* [Sn(C2O4)2]2− in water, seesaw, singlet, ligand bound by 4 carboxyl O; ligand, in any protonation state: oxalate: B3LYP-D4/C-PCM with 12 explicit outer waters Sn–O(ligand carboxyl) bond distance (mean) 2.291 Å, no. of H-bonds donated to outer H₂O 0.00, number of HOH···solute hydrogen bonds from the outer waters 8